Calculated properties

tetragonal Cu3 O4 Sr1 [#123] by MACE-MPA-0 (machine-learned potential) (remark: without LO-TO splitting) -> highest phonon wavenumber at q = 0 (without LO–TO splitting) 535 cm^-1
orthorhombic Al5 Au3 [#47] by EAM (force field) (remark: without LO-TO splitting) -> highest phonon wavenumber at q = 0 (without LO–TO splitting) 254 cm^-1
Y12AlSn3 [P4/mmm] by MACE-MPA-0 (machine-learned potential) (remark: without LO-TO splitting) -> highest phonon wavenumber at q = 0 (without LO–TO splitting) 169 cm^-1
triclinic C<sub>28</sub>H<sub>24</sub>N<sub>2</sub>O<sub>4</sub>S<sub>4</sub> [#2], at a pressure of 1 GPa by rVV10 (remark: doubtful: the cell isn't fully relaxed; without LO-TO splitting) -> highest phonon wavenumber at q = 0 (without LO–TO splitting) 3161 cm^-1
ZrFe2In [P4/mmm] by DFT (PBEsol) (remark: without LO-TO splitting) -> highest phonon wavenumber at q = 0 (without LO–TO splitting) 255 cm^-1
tetragonal Al1 Co4 Ti3 [#123] by MACE-MPA-0 (machine-learned potential) (remark: without LO-TO splitting) -> highest phonon wavenumber at q = 0 (without LO–TO splitting) 357 cm^-1
orthorhombic Fe5 Mn1 [#38] by PET-OMat-S (machine-learned potential) (remark: without LO-TO splitting) -> highest phonon wavenumber at q = 0 (without LO–TO splitting) 291 cm^-1
triclinic Fe1 Mo2 Te4 [#2] by DFT (PBEsol) (remark: without LO-TO splitting) -> highest phonon wavenumber at q = 0 (without LO–TO splitting) 305 cm^-1
cubic As4 Sn3 [#215] by DFT (PBEsol) (remark: without LO-TO splitting) -> highest phonon wavenumber at q = 0 (without LO–TO splitting) 220 cm^-1
trigonal Au1 Ni2 [#164] by DFT (LDA) (remark: without LO-TO splitting) -> highest phonon wavenumber at q = 0 (without LO–TO splitting) 276 cm^-1
AuGaCl4 [I-4] by PET-MAD-S 1.6 (machine-learned potential) (remark: doubtful: it relaxed to a cell whose proportions differ from the given one's by over 8%; without LO-TO splitting) -> highest phonon wavenumber at q = 0 (without LO–TO splitting) 360 cm^-1
tetragonal Ag1 Cu3 Sn3 [#107] by MACE-MPA-0 (machine-learned potential) (remark: without LO-TO splitting) -> highest phonon wavenumber at q = 0 (without LO–TO splitting) 153 cm^-1
hexagonal Ge1 Hf1 Ru1 [#187] by hybrid DFT (HSE06) (remark: without LO-TO splitting) -> highest phonon wavenumber at q = 0 (without LO–TO splitting) 255 cm^-1
monoclinic C<sub>12</sub>H<sub>12</sub>O<sub>4</sub> [#12], at a pressure of 4.5 GPa by PET-OMat-S+D3(BJ) (machine-learned potential) (remark: without LO-TO splitting) -> highest phonon wavenumber at q = 0 (without LO–TO splitting) 3194 cm^-1
tetragonal Al1 Cu2 Ti3 [#123] by PET-OMat-S (machine-learned potential) (remark: without LO-TO splitting) -> highest phonon wavenumber at q = 0 (without LO–TO splitting) 314 cm^-1
monoclinic C<sub>5</sub>H<sub>8</sub>NO<sub>3</sub>PS [#14], at a pressure of 1.5 GPa by MACE-MPA-0+D3(BJ) (machine-learned potential) (remark: doubtful: it relaxed to a cell whose proportions differ from the given one's by over 8%; without LO-TO splitting) -> highest phonon wavenumber at q = 0 (without LO–TO splitting) 3194 cm^-1